DFT results

DFT-PBEsol predicts that Tl2Se5 (C2/m) has a lowest optical-branch frequency at the BZ center (negative for an imaginary mode) of 35.03 1/cm.
PET-MAD-S 1.6 (machine-learned potential) predicts that a neutral Nb vacancy (site 3 of 3) in Nb3V2CN4 (P3m1) (40-atom cell, from the pure elements) has an energy of formation of 4.13 eV.
DFT (LDA) gives Ca2AgAuAs2 (P-6m2) a calculated band gap of 0.00 eV.
r²SCAN+rVV10 gives ZrWMo2S8 (P3m1) an electronic density of states near the Fermi level (within about 0.4 eV) of 0.137 states/eV per atom.
DFT-r2SCAN gives a (1 1 0)-oriented MgNi2Sb surface (Fm-3m) (8.6 Å thick film) a work function of 4.03 eV.
DFT-r2SCAN predicts that Pt-site Ag (AgPt) in tetragonal Pt2Si (1 of 16 replaced) has an electronic density of states near the Fermi level (within about 0.4 eV) of 0.260 states/eV per atom.
r²SCAN+SOC predicts that a (0001)-oriented CoPt2Al4 surface (R-3m) (13.5 Å thick film) (remark: doubtful) has a work function of 4.32 eV.
r²SCAN+rVV10 gives Cu-site Zn (ZnCu) (site 1 of 2) in Ti2IrNiCu2Al2 (P-4m2) (1 of 8 replaced) a ΔE_sub of 0.10 eV.
DFT-PBEsol predicts that a (1 0 0)-oriented Ti2PdNi2 surface (P4/mbm) (13.5 Å thick film) has an E_surf of 2.43 J/m2.
SevenNet-0 (machine-learned potential) predicts that Mg4Pt2GaGe (P-6m2) has a lowest optical-branch frequency at the BZ center (negative for an imaginary mode) of 52.31 1/cm.
DFT-r2SCAN predicts that a (1 1 0)-oriented HfTiNbSi6 surface (Imm2) (6.9 Å thick film) has a work function of 3.81 eV.
HISS predicts that neutral antisite Ca on the Pd sublattice (CaPd) (site 2 of 2) in CaYPd6 (P-6m2) (24 atoms per supercell) has an electronic density of states near the Fermi level (within about 0.4 eV) of 0.215 states/eV per atom.
DFT-PBEsol predicts that a (001) film of ZrTiSi (about 7 Å thick (on the ordered crystal's own axes), with Hf for the outermost Zr) has a work function of 3.44 eV.
mTASK predicts that neutral antisite As on the Sb sublattice (AsSb) in ordered GaP0.25As0.5Sb0.25 (P-42m) (32 atoms per supercell) has a calculated maximum bandgap in the neighbourhood of the Fermi energy of 1.177 eV and a calculated energy gap between occupied and unoccupied states of 1.177 eV.
DFT (LDA) gives Cr substituting for Mo (next to 6 Se) in NbMo3Se4Te4 (P3m1) (1 in 9) (remark: doubtful: it includes the strain energy of another functional's geometry) a ΔE_sub of 1.25 eV.
DFT-PBEsol gives neutral antisite Cu on the Sn sublattice (CuSn) in CuSnAsS4 (Imma) (28 atoms per supercell) (remark: doubtful) a net spin magnetisation per cell of 0.333 Bohr magnetons and a max. atomic spin moment ms of 0.079 Bohr magnetons.